First-principles data

Q: What does r2SCAN meta-GGA give for the (100) face of AlNiSi [P4/nmm] (no spin)?
A: The surface energy is 1.66 J/m2.

Task: estimate the r2SCAN+rVV10 result for the (110) surface of Cs2KSb [F-43m].
Answer: surface energy 0.32 J/m2

Q: What does r2SCAN meta-GGA give for the (10-13) surface of ZrTiB4 [P6/mmm]?
A: The surface energy is 3.38 J/m2.

Q: What does r2SCAN+rVV10 give for the (011) face of F₆NO₂Sb [Cmmm]?
A: The surface energy is 0.27 J/m2.